DFT results

optB86b-vdW gives Hf₂SnPtS₈ (space group P3m1, trigonal) (remark: doubtful: it includes the strain energy of another functional's geometry) a formation energy of -1.14 eV/atom.

r2SCAN gives NbCo₃S₄ (space group P4̄3m, cubic) (remark: not the ground state) a formation energy of -0.61 eV/atom.